With DD-PBE0 on HSE06 geometries, we obtain for the F–F complex (F_O–F_O) in C-type yttria (charge -1, spin 1/2, about C1 symmetry, nucleus: Y with 6 O at 2.25 to 2.37 Å, 3.67 Å from the atom with the most spin) (remark: hardly checked against measurements for such a metal; the orbital term is left out, and may be large; the isotropic part lacks core polarization) a ⁸⁹Y isotropic hyperfine coupling constant of -19.6 MHz and a ⁸⁹Y uniaxial hyperfine constant (A∥ − a_iso)/2 of -2.94 MHz.